Calculated properties

The (010) surface of Bi2S2Se (space group Immm) (13.8 Å film) was studied in DFT-r2SCAN, where its conduction band minimum below the vacuum level equals 4.28 eV. Within DFT (LDA), Nb3Rh7 (space group C2/m) is found to have a N(E) within ~0.2 eV of EF of 0.718 states/eV per atom. Within rev-vdW-DF2, a C_Si center in 1T-silicon ditelluride (space group No. 164) (1 out of 9) is found to have a ΔE_sub of 3.35 eV. Within AM05, Sn4Ni4Cu6AgIn (space group No. 12) is found to have a N(E) within ~0.4 eV of EF of 0.363 states/eV per atom. A Ge_C center in titanium aluminum carbide 312 MAX phase (1 out of 16) was studied in DFT-PBEsol, where its N(E) within ~0.4 eV of EF equals 0.344 states/eV per atom. The (001) surface of Ti5VRh6 (space group Immm) (6.0 Å film) was studied in r2SCAN+D3(BJ), where its electron work function equals 4.41 eV. Within PBEsol+D3(BJ), the SnSrLi2Se4(100) surface (space group No. 121) (slab thickness = 7.0 Å) is found to have an ionization energy of 6.17 eV. Within SCAN, a neutral V_Sn center (site 1 of 2) in Sn3InAg12 (space group No. 123) (32-atom simulation cell, with respect to the elemental phases) (remark: doubtful: it includes the strain energy of another functional's geometry) is found to have a defect formation energy of 0.68 eV.